Calculated properties

Q: What does DFT-r2SCAN give for a substitutional Se impurity at the Te site in Ca₂TeCl₂ in P3̄m1, no. 164 (1 out of 6) (remark: doubtful: the cells may differ in a second way, such as a distortion that only some of them made, so their differences needn't come from the stated change)?
A: The a-axis length is 4.329 Å, the lattice parameter c is 8.952 Å and the relative variation of the volume per atom is 2.925 %.

Q: What does DFT-PBEsol give for MgAlFe₂Ni₄C₂ in I4/mmm, no. 139?
A: The ρ_calc is 6.742 g/cm3, the mean nearest-neighbour distance is 2.013 Å, the a-axis length is 5.317 Å, the lattice parameter c is 7.350 Å, the mean interatomic distance between magnesium and its 12 nearest neighbouring atoms is 2.639 Å and the mean interatomic distance between aluminum and its 12 nearest neighbouring atoms is 2.639 Å.

Q: What does SCAN+rVV10 give for the hafnium molybdenum silicide HfMoSi in Pnma, no. 62?
A: The DOS within ~0.4 eV of E_F is 0.407 states/eV per atom.

Task: estimate the mBEEF result for a substitutional Zr impurity at the Ir site in CuAu-type NbIr (1 out of 16) (remark: doubtful: it includes the strain energy of another functional's geometry).
Answer: substitutional energy 1.42 eV

Q: What does DFT-PBEsol give for the (101) surface plane of Mn-Rh-In compound MnRh₅In₄ in P4/mmm, no. 123 (film 6.2 angstroms in thickness)?
A: The surface energy is 2.11 J m-2.

Task: estimate the r2SCAN+D3(BJ) result for the indium gallium aluminum antimonide InGa₄AlSb₆ in P2, no. 3.
Answer: computed largest energy gap near the Fermi level 0.468 eV and computed energy gap between occupied and unoccupied states 0.468 eV

Q: What does DFT-r2SCAN give for Pt6AuGa in P4/mmm?
A: The DOS within ~0.4 eV of E_F is 0.824 states/eV per atom.

Task: estimate the DFT-HSE06 result for the neutral La vacancy in LaRhSiN in P4/nmm, no. 129 (32-site supercell).
Answer: DOS within ~0.4 eV of E_F 0.265 states/eV per atom